DFT results

| crystal | case | functional | remark | result |
|---|---|---|---|---|
| bare (0001) surface of α-Al2O3 | surface Al atom (bonded to 4 O; 1.9 Å below the adsorbate-free surface's top heavy atom) beside the adsorbed product of the step SiCl3* → SiCl2* + Cl* (earlier: Si2Cl6 dissociates at its bond to SiCl3; SiCl3 = trichlorosilyl), coverage 0.73 per nm² | PBEsol ΔSCF on r2SCAN+rVV10 geometries | its lab check passed, but had no case like this; the product may have lower forms | Al 2p3/2 binding energy shift relative to the substrate peak 1.09 eV |
| AlN(0001) surface with three F atoms per four surface Al atoms | surface Al atom (bonded to 3 N, and to Cl of the adsorbate; 1.7 Å below the adsorbate-free surface's top heavy atom) beside reacted SiH2Cl2 (split into ClH2Si (on Al and F) and Cl (on Al)), coverage 1.00 per nm² | r2SCAN ΔSCF on r2SCAN+rVV10 geometries | its lab check passed, but had no case like this; the slab has an unscreened polarization field; the slab's own field lowers the top's lines by roughly 0.55 eV against the substrate's; other products may be lower | Al 2p3/2 binding energy shift relative to the substrate peak -0.19 eV; Al 2p3/2 CLS in the initial-state approximation, relative to the substrate peak -0.33 eV |